At the RPBE ΔSCF on r²SCAN+rVV10 geometries level, a surface Ru atom (bonded to 9 Ru, and to Cl of the adsorbate; 1.2 Å below the adsorbate-free surface's top heavy atom; one of 4 alike) beside reacted BCl3 (split into BCl2 (on O and Ru) and Cl (on Ru)) on (2×2)-O/Ru(0001) (0.25 ML, hcp hollow) (coverage 0.99 per nm²) (remark: its lab check passed, but had no case like this; other products may be lower) shows a core-level Ru 3d5/2 binding energy (from the Fermi level, calibrated to one measured line) of 279.70 eV and a core-level Ru 3d5/2 binding-energy shift (relative to the substrate's own line) of -0.29 eV.
According to PBEsol ΔSCF on r²SCAN+rVV10 geometries, a surface Ru atom (bonded to 6 Al and 4 Ru, and to Cl of the adsorbate; level with the adsorbate-free surface's top heavy atom; one of 2 alike) beside reacted SiMe2Cl2 (split into C2H6Si (on Ru) and 2 × Cl (on Al and Ru)) on bare (110) face of RuAl (coverage 1.00 per nm²) (remark: its lab check passed, but had no case like this; its calibration, in a metal, may not carry over; other products may be lower) has a core-level Ru 3d5/2 binding energy (from the Fermi level, calibrated to one measured line) of 278.61 eV.